{"compound": "TaNbCrRu", "space_group": "P4mm, #99", "method": "GGA-PBEsol", "elastic constant C13 [GPa]": 157.6, "elastic constant C33 [GPa]": 445.1, "elastic constant C44 [GPa]": 69.48, "Poisson's ratio (Hill average)": 0.332, "longitudinal speed of sound in a polycrystal [km/s]": 5.638, "transverse speed of sound in a polycrystal [km/s]": 2.825}
{"compound": "MnCo4Al5", "space_group": "P4/mmm, #123", "method": "r²SCAN", "remark": "doubtful", "elastic constant C13 [GPa]": 110.5, "elastic constant C33 [GPa]": 244.8, "elastic constant C44 [GPa]": 151.1, "largest spin moment on one atom [μB]": 2.811, "Poisson's ratio (Hill average)": 0.218, "longitudinal speed of sound in a polycrystal [km/s]": 6.974}
{"compound": "YFeB", "space_group": "P4/nmm, #129", "method": "GGA-PBEsol", "elastic constant C13 [GPa]": 51.03, "elastic constant C33 [GPa]": 101.7, "elastic constant C44 [GPa]": 45.20, "largest spin moment on one atom [μB]": 0.798, "Poisson's ratio (Hill average)": 0.233, "longitudinal speed of sound in a polycrystal [km/s]": 4.948}
{"compound": "RuNi4Pd", "space_group": "P4/mmm, #123", "method": "GGA-PBEsol", "elastic constant C13 [GPa]": 198.0, "elastic constant C33 [GPa]": 294.0, "elastic constant C44 [GPa]": 145.8, "largest spin moment on one atom [μB]": 0.494, "Poisson's ratio (Hill average)": 0.309, "longitudinal speed of sound in a polycrystal [km/s]": 5.995}
{"compound": "Cr2Rh3Zn", "space_group": "P4/mmm, #123", "method": "GGA-PBEsol", "elastic constant C13 [GPa]": 204.7, "elastic constant C33 [GPa]": 249.3, "elastic constant C44 [GPa]": 127.2, "largest spin moment on one atom [μB]": 2.228, "Poisson's ratio (Hill average)": 0.388}
{"compound": "MgZn7S4Se4", "space_group": "P3m1", "method": "GGA-PBEsol", "elastic constant C13 [GPa]": 41.36, "elastic constant C33 [GPa]": 127.5, "elastic constant C44 [GPa]": 21.74, "Poisson's ratio (Hill average)": 0.322}
{"compound": "Ba3ScTi2O9", "space_group": "P-3m1, #164", "method": "GGA-PBEsol", "elastic constant C13 [GPa]": 93.86, "elastic constant C33 [GPa]": 274.5, "elastic constant C44 [GPa]": 90.95, "largest spin moment on one atom [μB]": 0.083, "Poisson's ratio (Hill average)": 0.255, "longitudinal speed of sound in a polycrystal [km/s]": 6.854}
{"compound": "YZnAsO", "space_group": "R-3m, #166", "method": "GGA-PBEsol", "elastic constant C13 [GPa]": 54.72, "elastic constant C33 [GPa]": 182.2, "elastic constant C44 [GPa]": 47.02, "Poisson's ratio (Hill average)": 0.273, "longitudinal speed of sound in a polycrystal [km/s]": 5.331, "transverse speed of sound in a polycrystal [km/s]": 2.979}
{"compound": "HgZn2Te3", "space_group": "I-4m2, #119", "method": "GGA-PBEsol", "elastic constant C13 [GPa]": 39.78, "elastic constant C33 [GPa]": 65.26, "elastic constant C44 [GPa]": 27.41, "Poisson's ratio (Hill average)": 0.317, "longitudinal speed of sound in a polycrystal [km/s]": 3.362, "transverse speed of sound in a polycrystal [km/s]": 1.741}
{"compound": "Ti2MoSb", "space_group": "P4/mmm, #123", "method": "GGA-PBEsol", "elastic constant C13 [GPa]": 99.70, "elastic constant C33 [GPa]": 301.0, "elastic constant C44 [GPa]": 70.24, "Poisson's ratio (Hill average)": 0.311, "longitudinal speed of sound in a polycrystal [km/s]": 5.666, "transverse speed of sound in a polycrystal [km/s]": 2.970}
{"compound": "PdCo2NiGe2", "space_group": "P3m1, #156", "method": "GGA-PBEsol", "elastic constant C13 [GPa]": 130.1, "elastic constant C33 [GPa]": 279.5, "elastic constant C44 [GPa]": 55.91, "largest spin moment on one atom [μB]": 0.230, "Poisson's ratio (Hill average)": 0.360, "longitudinal speed of sound in a polycrystal [km/s]": 5.410}
{"compound": "Ga4BP5", "space_group": "R3m, #160", "method": "GGA-PBEsol", "elastic constant C13 [GPa]": 45.71, "elastic constant C33 [GPa]": 210.0, "elastic constant C44 [GPa]": 53.03, "Poisson's ratio (Hill average)": 0.243, "Vickers hardness (empirical estimate) [GPa]": 8.755, "longitudinal speed of sound in a polycrystal [km/s]": 6.519}